Calculated properties

Calculations on a surface Cu atom (bonded to 9 Cu, and to O of the adsorbate; 0.1 Å above the adsorbate-free surface's top heavy atom; one of 4 alike) beside intact adsorbed Sn(OMe)4 on bare Cu(111) (coverage 1.14 per nm²) with r2SCAN ΔSCF on r2SCAN+rVV10 geometries (remark: its lab check passed, but had no case like this; partly dissociated, with a bond stretched by over 18%) yield a Cu 2p3/2 core-level binding energy relative to EF (calibrated against one experimental peak) of 932.40 eV, a Cu 2p3/2 CLS relative to the substrate component of -0.40 eV, an initial-state part of BE(Cu 2p3/2) − BE(substrate Cu 2p3/2) of -0.45 eV and a Cu 2p3/2 final-state shift vs. the substrate line of 0.05 eV.